Relaxed structures from a DFT study of Hg on Zn's site at the threading edge (a-type) dislocation in ZnO (P63mc)

They can include metastable forms and reference structures, such as a clean host or a free molecule. Learned potentials proposed many of the starting structures, and made any amorphous part.

The defect in the dipole's cell (HgO340Zn339), relaxed in r2SCAN:
680
Lattice="27.3351 0 0 1.646 28.0585 -0.0001 0 0 10.4225" pbc="T T T"
Zn 9.107 9.181 -0.001
Zn 21.318 14.093 0.007
Zn 17.773 22.944 0.006
Zn 24.792 22.905 0.008
Hg 21.311 19.947 0.444
O 3.355 8.879 1.95
O 9.127 9.23 1.941
O 6.189 9.268 1.934
O 4.568 12.001 1.942
O 10.747 11.974 1.946
O 7.669 12.123 1.95
O 22.795 17.029 1.93
O 19.842 17.059 1.934
O 24.017 20.135 1.893
O 18.611 20.162 1.902
O 19.636 0.174 1.983
O 23.017 0.198 1.982
O 16.256 0.254 1.983
O 26.45 0.328 1.981
O 12.832 0.439 1.984
O 2.571 0.513 1.982
O 9.402 0.632 1.988
O 6.004 0.658 1.987
O 17.959 2.921 1.979
O 21.327 2.89 1.978
O 24.71 2.941 1.977
O 14.574 3.036 1.98
O 0.801 3.078 1.978
O 11.145 3.242 1.985
O 4.257 3.287 1.984
O 7.702 3.456 1.999
O 19.665 5.636 1.973
O 22.996 5.638 1.973
O 16.332 5.711 1.973
O 26.349 5.72 1.971
O 2.41 5.889 1.971
O 12.968 5.864 1.974
O 9.528 6.147 1.987
O 5.874 6.197 1.987
O 21.326 8.435 1.966
O 18.145 8.49 1.965
O 24.512 8.488 1.964
O 15.012 8.64 1.962
O 27.652 8.644 1.96
O 11.97 8.853 1.955
O 19.772 11.299 1.962
O 22.873 11.294 1.961
O 25.945 11.448 1.957
O 16.706 11.457 1.959
O 1.619 11.698 1.952
O 13.694 11.688 1.955
O 21.318 14.118 1.961
O 24.356 14.241 1.951
O 18.286 14.261 1.953
O 15.292 14.526 1.953
O 27.349 14.522 1.95
O 3.008 14.778 1.951
O 12.299 14.764 1.953
O 6.094 14.924 1.955
O 9.229 14.919 1.956
O 25.748 17.338 1.952
O 16.885 17.358 1.955
O 1.426 17.574 1.952
O 13.872 17.573 1.955
O 4.514 17.719 1.959
O 10.795 17.715 1.961
O 7.657 17.765 1.962
O 15.563 20.371 1.954
O 27.054 20.356 1.951
O 2.85 20.478 1.96
O 6.046 20.547 1.964
O 12.442 20.486 1.962
O 9.256 20.55 1.965
O 21.278 22.743 1.955
O 17.789 22.91 1.995
O 24.775 22.87 1.997
O 14.354 23.134 1.975
O 28.239 23.092 1.973
O 4.294 23.228 1.973
O 7.648 23.282 1.974
O 10.992 23.25 1.975
O 19.593 25.528 1.989
O 22.97 25.505 1.989
O 26.407 25.639 1.983
O 16.164 25.708 1.984
O 2.529 25.827 1.979
O 12.734 25.904 1.982
O 5.952 25.963 1.98
O 9.342 25.989 1.982
Zn 16.241 2.139 2.597
Zn 19.635 2.055 2.597
Zn 23.029 2.08 2.597
Zn 26.454 2.211 2.596
Zn 12.815 2.328 2.597
Zn 2.574 2.398 2.597
Zn 9.379 2.528 2.599
Zn 6.013 2.552 2.599
Zn 17.982 4.794 2.598
Zn 21.331 4.763 2.599
Zn 24.69 4.816 2.597
Zn 14.618 4.911 2.596
Zn 0.747 4.952 2.595
Zn 11.197 5.118 2.599
Zn 4.196 5.162 2.599
Zn 7.696 5.363 2.603
Zn 19.72 7.5 2.603
Zn 22.934 7.503 2.602
Zn 16.532 7.568 2.602
Zn 26.13 7.576 2.6
Zn 1.922 7.708 2.595
Zn 13.414 7.692 2.598
Zn 4.93 7.903 2.594
Zn 10.395 7.872 2.597
Zn 18.187 10.344 2.603
Zn 21.322 10.29 2.605
Zn 24.46 10.342 2.602
Zn 15.117 10.495 2.598
Zn 27.539 10.498 2.596
Zn 3.21 10.728 2.586
Zn 12.11 10.706 2.589
Zn 6.15 11.095 2.602
Zn 9.166 11.063 2.606
Zn 19.754 13.142 2.605
Zn 22.88 13.137 2.604
Zn 16.694 13.308 2.594
Zn 25.952 13.299 2.592
Zn 13.704 13.546 2.589
Zn 1.608 13.554 2.586
Zn 4.598 13.841 2.597
Zn 10.713 13.817 2.598
Zn 7.659 13.959 2.606
Zn 21.31 15.949 2.591
Zn 18.254 16.102 2.584
Zn 24.384 16.079 2.583
Zn 15.294 16.384 2.59
Zn 27.345 16.378 2.588
Zn 3.018 16.628 2.595
Zn 12.285 16.615 2.596
Zn 6.099 16.773 2.602
Zn 9.211 16.767 2.603
Zn 17.007 19.224 2.571
Zn 25.617 19.202 2.567
Zn 1.322 19.43 2.59
Zn 13.965 19.43 2.592
Zn 4.465 19.577 2.595
Zn 7.651 19.624 2.598
Zn 10.832 19.573 2.597
O 21.335 20.103 2.591
Zn 23.047 21.806 2.584
Zn 19.506 21.862 2.577
Zn 16.021 22.195 2.575
Zn 26.556 22.171 2.571
Zn 2.627 22.334 2.584
Zn 12.648 22.343 2.587
Zn 5.982 22.412 2.591
Zn 9.313 22.415 2.593
Zn 21.277 24.617 2.586
Zn 24.718 24.746 2.589
Zn 17.837 24.789 2.589
Zn 14.403 25.007 2.593
Zn 28.179 24.963 2.592
Zn 4.271 25.101 2.594
Zn 11.018 25.123 2.597
Zn 7.652 25.154 2.597
Zn 19.574 27.418 2.596
Zn 22.976 27.393 2.596
Zn 26.409 27.524 2.596
Zn 16.147 27.595 2.595
Zn 2.531 27.709 2.595
Zn 5.965 27.846 2.597
Zn 12.72 27.789 2.597
Zn 9.343 27.871 2.6
Zn 19.809 18.827 2.685
Zn 22.829 18.793 2.678
Zn 7.646 8.387 2.779
O 4.912 7.902 4.548
O 6.17 11.044 4.55
O 21.309 15.917 4.545
O 24.409 16.049 4.541
O 18.228 16.069 4.544
O 16.997 19.215 4.544
O 25.63 19.196 4.539
O 19.636 2.07 4.586
O 23.028 2.098 4.585
O 16.242 2.154 4.586
O 26.453 2.236 4.584
O 12.814 2.346 4.588
O 2.574 2.42 4.587
O 9.383 2.53 4.594
O 6.01 2.555 4.594
O 17.984 4.807 4.579
O 21.331 4.777 4.579
O 24.687 4.833 4.578
O 14.62 4.924 4.58
O 0.744 4.971 4.578
O 11.195 5.132 4.588
O 4.201 5.18 4.587
O 7.702 5.324 4.605
O 19.72 7.505 4.571
O 22.932 7.509 4.57
O 16.534 7.569 4.567
O 26.126 7.58 4.565
O 1.916 7.709 4.557
O 13.417 7.69 4.561
O 10.403 7.87 4.555
O 7.635 8.062 4.612
O 18.182 10.338 4.567
O 21.321 10.288 4.568
O 24.464 10.337 4.565
O 15.108 10.483 4.563
O 27.547 10.488 4.56
O 3.218 10.728 4.553
O 12.101 10.701 4.557
O 9.142 11.005 4.555
O 19.746 13.13 4.565
O 22.887 13.126 4.564
O 16.675 13.289 4.559
O 25.97 13.281 4.556
O 1.622 13.545 4.556
O 13.689 13.535 4.559
O 4.615 13.819 4.556
O 10.694 13.792 4.559
O 7.659 13.933 4.56
O 15.286 16.373 4.559
O 27.352 16.369 4.557
O 3.029 16.614 4.561
O 12.273 16.6 4.564
O 6.103 16.76 4.565
O 9.205 16.753 4.566
O 22.852 18.743 4.608
O 19.785 18.774 4.614
O 1.33 19.418 4.564
O 13.958 19.417 4.566
O 4.468 19.569 4.569
O 7.651 19.619 4.571
O 10.829 19.564 4.57
O 19.446 21.904 4.611
O 23.116 21.864 4.621
O 16.003 22.197 4.581
O 26.578 22.178 4.58
O 2.634 22.341 4.578
O 12.642 22.346 4.579
O 5.983 22.419 4.578
O 9.312 22.42 4.579
O 21.277 24.595 4.601
O 17.831 24.816 4.589
O 24.726 24.778 4.589
O 14.401 25.023 4.586
O 28.181 24.985 4.585
O 4.271 25.119 4.583
O 11.017 25.136 4.585
O 7.652 25.168 4.584
O 19.576 27.427 4.592
O 22.975 27.403 4.592
O 16.146 27.617 4.589
O 26.411 27.551 4.587
O 2.531 27.734 4.586
O 12.72 27.804 4.589
O 5.963 27.862 4.588
O 9.342 27.884 4.59
Zn 5.928 6.246 5.148
Zn 19.635 0.189 5.205
Zn 23.016 0.215 5.202
Zn 16.256 0.269 5.201
Zn 26.452 0.355 5.201
Zn 2.573 0.538 5.201
Zn 12.829 0.46 5.2
Zn 9.402 0.642 5.202
Zn 6.003 0.668 5.202
Zn 17.959 2.935 5.201
Zn 21.326 2.905 5.202
Zn 24.71 2.959 5.198
Zn 0.804 3.101 5.195
Zn 14.573 3.051 5.197
Zn 4.262 3.312 5.194
Zn 11.141 3.26 5.195
Zn 7.701 3.439 5.198
Zn 19.664 5.641 5.198
Zn 22.998 5.645 5.197
Zn 16.327 5.714 5.192
Zn 26.355 5.725 5.188
Zn 2.431 5.896 5.17
Zn 12.951 5.867 5.177
Zn 9.488 6.175 5.156
Zn 21.326 8.429 5.204
Zn 18.144 8.481 5.203
Zn 24.512 8.48 5.202
Zn 15.013 8.627 5.199
Zn 27.65 8.632 5.197
Zn 11.979 8.846 5.195
Zn 3.341 8.875 5.191
Zn 6.195 9.227 5.204
Zn 9.107 9.181 5.211
Zn 19.767 11.283 5.211
Zn 22.878 11.279 5.211
Zn 16.695 11.44 5.203
Zn 25.955 11.432 5.202
Zn 1.623 11.689 5.193
Zn 13.689 11.678 5.196
Zn 4.58 11.981 5.195
Zn 10.731 11.95 5.197
Zn 7.668 12.105 5.207
Zn 21.318 14.085 5.213
Zn 18.261 14.233 5.207
Zn 24.381 14.214 5.206
Zn 15.277 14.516 5.193
Zn 27.363 14.513 5.191
Zn 12.284 14.749 5.199
Zn 3.022 14.764 5.197
Zn 6.098 14.916 5.205
Zn 9.223 14.909 5.206
Zn 19.814 16.946 5.247
Zn 22.822 16.92 5.244
Zn 25.753 17.341 5.176
Zn 16.879 17.358 5.179
Zn 1.434 17.564 5.201
Zn 13.863 17.562 5.203
Zn 4.517 17.715 5.206
Zn 10.79 17.71 5.208
Zn 7.656 17.764 5.209
Zn 21.33 19.747 5.185
Zn 18.565 20.18 5.238
Zn 24.062 20.152 5.242
Zn 15.554 20.367 5.201
Zn 27.062 20.355 5.2
Zn 2.852 20.483 5.205
Zn 12.439 20.488 5.207
Zn 6.045 20.554 5.208
Zn 9.256 20.556 5.209
Zn 21.281 22.696 5.232
Zn 17.773 22.941 5.204
Zn 24.796 22.905 5.207
Zn 14.354 23.149 5.205
Zn 28.24 23.112 5.205
Zn 4.292 23.245 5.204
Zn 7.647 23.296 5.205
Zn 10.993 23.264 5.205
Zn 19.597 25.53 5.199
Zn 22.967 25.508 5.2
Zn 16.161 25.73 5.203
Zn 26.409 25.666 5.204
Zn 2.529 25.853 5.203
Zn 12.734 25.921 5.203
Zn 5.951 25.981 5.203
Zn 9.342 26.005 5.204
O 6.189 9.268 7.145
O 25.755 17.332 7.146
O 16.879 17.353 7.15
O 21.336 20.014 7.058
O 19.636 0.177 7.195
O 23.019 0.202 7.192
O 16.254 0.258 7.193
O 26.452 0.331 7.191
O 12.83 0.442 7.194
O 2.571 0.513 7.193
O 9.402 0.632 7.199
O 6.004 0.658 7.199
O 17.959 2.922 7.19
O 21.327 2.891 7.189
O 24.711 2.943 7.188
O 14.573 3.037 7.19
O 0.802 3.079 7.189
O 11.145 3.243 7.196
O 4.257 3.287 7.195
O 7.702 3.457 7.211
O 19.665 5.637 7.184
O 22.996 5.639 7.184
O 16.332 5.711 7.184
O 26.349 5.72 7.182
O 2.411 5.889 7.182
O 12.967 5.864 7.185
O 9.528 6.148 7.198
O 5.874 6.197 7.198
O 21.326 8.436 7.178
O 18.145 8.49 7.177
O 24.512 8.488 7.175
O 15.012 8.639 7.174
O 27.652 8.643 7.171
O 3.355 8.878 7.161
O 11.97 8.852 7.166
O 9.127 9.23 7.152
O 19.771 11.3 7.174
O 22.874 11.295 7.173
O 25.945 11.447 7.168
O 16.705 11.456 7.171
O 1.62 11.697 7.163
O 13.694 11.687 7.166
O 4.569 12 7.154
O 10.746 11.974 7.157
O 7.669 12.122 7.161
O 21.318 14.118 7.166
O 24.361 14.243 7.165
O 18.281 14.264 7.167
O 15.289 14.523 7.164
O 27.352 14.518 7.161
O 3.01 14.777 7.162
O 12.297 14.763 7.164
O 6.095 14.924 7.166
O 9.228 14.918 7.168
O 19.837 17.034 7.184
O 22.801 17.003 7.179
O 1.431 17.573 7.166
O 13.868 17.572 7.168
O 4.516 17.718 7.17
O 10.793 17.715 7.171
O 7.657 17.765 7.173
O 18.557 20.201 7.185
O 24.075 20.174 7.186
O 15.555 20.366 7.164
O 27.063 20.35 7.162
O 2.855 20.479 7.17
O 6.047 20.548 7.175
O 12.437 20.487 7.172
O 9.255 20.551 7.176
O 21.277 22.752 7.23
O 17.775 22.934 7.19
O 24.79 22.894 7.192
O 14.354 23.133 7.189
O 28.239 23.091 7.187
O 4.294 23.228 7.184
O 7.648 23.282 7.185
O 10.992 23.251 7.186
O 19.589 25.536 7.195
O 22.974 25.513 7.195
O 26.41 25.646 7.194
O 16.16 25.715 7.195
O 2.529 25.827 7.19
O 12.734 25.904 7.193
O 5.952 25.963 7.191
O 9.342 25.99 7.193
Zn 19.915 18.895 7.748
Zn 22.729 18.856 7.746
Zn 23.062 21.835 7.74
Zn 19.483 21.894 7.75
Zn 16.241 2.141 7.808
Zn 19.635 2.057 7.809
Zn 23.03 2.083 7.808
Zn 26.454 2.213 7.808
Zn 12.814 2.329 7.808
Zn 2.574 2.399 7.808
Zn 9.379 2.528 7.81
Zn 6.013 2.552 7.811
Zn 17.982 4.795 7.809
Zn 21.331 4.764 7.81
Zn 24.69 4.817 7.808
Zn 14.618 4.912 7.807
Zn 0.747 4.953 7.806
Zn 11.197 5.118 7.81
Zn 4.196 5.162 7.81
Zn 7.696 5.363 7.814
Zn 19.72 7.501 7.814
Zn 22.934 7.504 7.814
Zn 16.532 7.569 7.813
Zn 26.13 7.577 7.811
Zn 1.922 7.708 7.807
Zn 13.413 7.692 7.809
Zn 4.93 7.903 7.805
Zn 10.395 7.872 7.808
Zn 18.187 10.344 7.815
Zn 21.322 10.291 7.817
Zn 24.46 10.342 7.814
Zn 15.116 10.495 7.809
Zn 27.54 10.497 7.807
Zn 3.211 10.728 7.797
Zn 12.109 10.705 7.8
Zn 6.15 11.094 7.814
Zn 9.166 11.062 7.817
Zn 19.753 13.145 7.813
Zn 22.881 13.14 7.812
Zn 16.693 13.307 7.806
Zn 25.954 13.297 7.804
Zn 13.702 13.544 7.8
Zn 1.61 13.552 7.798
Zn 4.599 13.84 7.809
Zn 10.712 13.816 7.81
Zn 7.659 13.958 7.817
Zn 21.31 15.939 7.837
Zn 18.241 16.106 7.814
Zn 24.398 16.083 7.812
Zn 15.291 16.382 7.796
Zn 27.349 16.375 7.794
Zn 3.022 16.626 7.807
Zn 12.282 16.614 7.808
Zn 6.1 16.772 7.813
Zn 9.21 16.767 7.814
Zn 16.991 19.201 7.799
Zn 25.639 19.176 7.799
Zn 1.33 19.43 7.801
Zn 13.959 19.43 7.803
Zn 4.468 19.576 7.806
Zn 7.651 19.624 7.809
Zn 10.83 19.572 7.808
Zn 16.024 22.188 7.782
Zn 26.551 22.163 7.779
Zn 2.628 22.334 7.795
Zn 12.647 22.342 7.798
Zn 5.982 22.413 7.802
Zn 9.313 22.415 7.804
Zn 21.277 24.645 7.794
Zn 17.833 24.802 7.803
Zn 24.722 24.757 7.805
Zn 14.403 25.007 7.804
Zn 28.179 24.962 7.803
Zn 4.271 25.102 7.805
Zn 11.018 25.123 7.808
Zn 7.652 25.154 7.808
Zn 19.572 27.424 7.805
Zn 22.978 27.399 7.806
Zn 26.411 27.529 7.807
Zn 16.145 27.601 7.806
Zn 2.531 27.709 7.807
Zn 5.965 27.846 7.808
Zn 12.72 27.79 7.808
Zn 9.343 27.871 7.812
Zn 7.646 8.386 7.991
O 19.819 18.817 9.682
O 22.798 18.79 9.681
O 19.636 2.073 9.798
O 23.03 2.102 9.796
O 16.241 2.158 9.798
O 26.454 2.237 9.795
O 12.814 2.347 9.8
O 2.574 2.42 9.798
O 9.383 2.53 9.806
O 6.01 2.555 9.805
O 17.984 4.809 9.791
O 21.331 4.778 9.79
O 24.688 4.834 9.789
O 14.62 4.926 9.791
O 0.744 4.972 9.789
O 11.195 5.133 9.799
O 4.201 5.18 9.798
O 7.702 5.324 9.816
O 19.72 7.506 9.782
O 22.932 7.51 9.781
O 16.535 7.57 9.779
O 26.126 7.581 9.776
O 1.915 7.71 9.769
O 13.417 7.691 9.773
O 4.912 7.901 9.76
O 10.403 7.87 9.766
O 7.635 8.062 9.824
O 18.183 10.339 9.779
O 21.321 10.289 9.78
O 24.463 10.339 9.777
O 15.109 10.485 9.775
O 27.545 10.489 9.772
O 3.218 10.727 9.764
O 12.1 10.701 9.769
O 6.17 11.044 9.761
O 9.142 11.005 9.766
O 19.75 13.134 9.774
O 22.882 13.129 9.773
O 16.68 13.292 9.771
O 25.965 13.285 9.769
O 1.623 13.543 9.767
O 13.688 13.533 9.77
O 4.615 13.819 9.767
O 10.694 13.791 9.77
O 7.659 13.933 9.771
O 21.309 15.928 9.787
O 18.23 16.079 9.773
O 24.404 16.06 9.77
O 15.282 16.369 9.768
O 27.355 16.364 9.765
O 3.03 16.613 9.773
O 12.271 16.599 9.775
O 6.103 16.759 9.776
O 9.205 16.753 9.777
O 16.971 19.196 9.768
O 25.649 19.176 9.766
O 1.333 19.419 9.776
O 13.951 19.418 9.778
O 4.469 19.569 9.78
O 7.65 19.619 9.783
O 10.826 19.564 9.782
O 19.43 21.932 9.788
O 23.13 21.897 9.784
O 16.005 22.196 9.793
O 26.573 22.176 9.792
O 2.634 22.341 9.789
O 12.641 22.346 9.791
O 5.983 22.419 9.79
O 9.311 22.42 9.791
O 21.277 24.641 9.805
O 17.829 24.819 9.806
O 24.727 24.78 9.807
O 14.4 25.024 9.797
O 28.182 24.986 9.796
O 4.271 25.119 9.795
O 11.017 25.137 9.796
O 7.652 25.168 9.795
O 19.572 27.436 9.803
O 22.978 27.413 9.803
O 16.144 27.619 9.8
O 26.412 27.553 9.799
O 2.532 27.734 9.797
O 12.72 27.805 9.8
O 5.963 27.862 9.799
O 9.342 27.884 9.801
Zn 24.059 20.149 10.344
Zn 19.635 0.192 10.416
Zn 23.019 0.22 10.414
Zn 16.253 0.274 10.414
Zn 26.453 0.356 10.413
Zn 2.573 0.538 10.412
Zn 12.828 0.462 10.413
Zn 9.402 0.642 10.413
Zn 6.003 0.669 10.414
Zn 17.958 2.937 10.413
Zn 21.327 2.906 10.413
Zn 24.712 2.961 10.41
Zn 0.804 3.102 10.407
Zn 14.571 3.053 10.409
Zn 4.262 3.312 10.405
Zn 11.141 3.261 10.407
Zn 7.7 3.439 10.409
Zn 19.664 5.642 10.409
Zn 22.998 5.646 10.408
Zn 16.327 5.715 10.403
Zn 26.356 5.727 10.399
Zn 2.431 5.897 10.382
Zn 12.951 5.868 10.388
Zn 5.928 6.246 10.359
Zn 9.488 6.175 10.367
Zn 21.326 8.431 10.416
Zn 18.144 8.482 10.414
Zn 24.512 8.481 10.413
Zn 15.013 8.628 10.41
Zn 27.649 8.633 10.408
Zn 11.979 8.846 10.407
Zn 3.341 8.875 10.403
Zn 6.195 9.227 10.415
Zn 19.768 11.287 10.421
Zn 22.877 11.282 10.42
Zn 16.697 11.442 10.414
Zn 25.953 11.435 10.413
Zn 1.623 11.688 10.405
Zn 13.689 11.676 10.408
Zn 10.731 11.95 10.409
Zn 4.58 11.981 10.406
Zn 7.668 12.105 10.419
Zn 18.269 14.238 10.415
Zn 24.372 14.22 10.414
Zn 15.276 14.513 10.405
Zn 27.363 14.51 10.403
Zn 12.284 14.748 10.411
Zn 3.022 14.764 10.409
Zn 6.098 14.915 10.417
Zn 9.223 14.909 10.418
Zn 19.817 17.022 10.396
Zn 22.818 16.999 10.395
Zn 16.867 17.345 10.409
Zn 25.764 17.328 10.408
Zn 1.435 17.564 10.41
Zn 13.861 17.562 10.411
Zn 4.518 17.714 10.418
Zn 10.789 17.71 10.419
Zn 7.655 17.764 10.42
Zn 18.554 20.176 10.35
Zn 15.543 20.372 10.413
Zn 27.068 20.358 10.412
Zn 2.854 20.484 10.418
Zn 12.434 20.49 10.419
Zn 6.045 20.554 10.419
Zn 9.254 20.556 10.42
Zn 21.281 22.752 10.379
Zn 14.354 23.149 10.413
Zn 28.238 23.112 10.412
Zn 4.292 23.245 10.415
Zn 7.647 23.296 10.416
Zn 10.993 23.265 10.416
Zn 19.589 25.545 10.417
Zn 22.974 25.522 10.418
Zn 16.158 25.733 10.415
Zn 26.412 25.668 10.416
Zn 2.53 25.853 10.414
Zn 12.734 25.921 10.415
Zn 5.952 25.982 10.415
Zn 9.342 26.005 10.416
